Simulation summary

When an O atom (neighbours Ga at 1.92 Å (which has 4 O), Ga at 1.94 Å (4 O), Zn at 1.99 Å (5 O), In at 2.28 Å (6 O); 2.47 Å from the defect) at an O vacancy (charge +2; the missing O was bonded to 2 In and 1 Ga; nearest metals Ga at 2.4 Å, In at 2.5 Å, In at 2.5 Å, Ga at 3.0 Å and Zn at 3.1 Å) in glassy InGaZnO$_4$ is calculated with HSE06 on r2SCAN geometries (remark: such values missed their lab check; a learned potential made the glass), the NQCC C_Q for ¹⁷O is -2.86 MHz and the asymmetry parameter of the nuclear quadrupole interaction is 0.82.
When a slab model of the monoclinic Hf$_{0.5}$Zr$_{0.5}$O$_2$ ($\bar{1}$11) surface (P21/c, free-standing, 8 cation layers) (Hf and Zr in alternate planes, in-plane lattice relaxed, with areas as cut, bare) is calculated with r2SCAN+rVV10 (remark: not checked against measurements), the effective coordination number in cation layer 1, counted from the surface with the higher vacuum level is 5.8, the effective coordination number in cation layer 2, counted from the surface with the higher vacuum level is 6.8, the effective coordination number in cation layer 3, counted from the surface with the higher vacuum level is 6.8, the effective coordination number in cation layer 4, counted from the surface with the higher vacuum level is 6.8, the effective coordination number in cation layer 5, counted from the surface with the higher vacuum level is 6.8 and the effective coordination number in cation layer 6, counted from the surface with the higher vacuum level is 6.8.
When Cr on Si's site in α-quartz SiO2 (P3221) (net spin 2 μB at charge 0 and 3 μB at charge -1) is calculated with HSE (remark: such values missed their lab check), the emission FWHM at 0 K for electron capture in charge state 0 is 0.62 eV and the spectral width of the emission at T = 0 K (h⁺ capture, initial q = -1) is 0.64 eV.
We ran r²SCAN on diffusion of the Si vacancy along the coincidence interface of tetragonal MoSi2(110) with TiN(001) (matched at 6:12 surface cells, rotated by 1.7°, TiN strained by 2.7% and -3.8%) (remark: this method missed its lab check; an idealized interface) and found that its energy barrier to migration along [$\bar{1}$11] is 0.71 eV, its migration energy barrier for the in-plane direction perpendicular to [$\bar{1}$11] is 0.71 eV, its lowest-direction migration energy relative to bulk is 0.13 eV and its migration barrier in the easiest direction minus the bulk's, plus the segregation energy is -1.90 eV.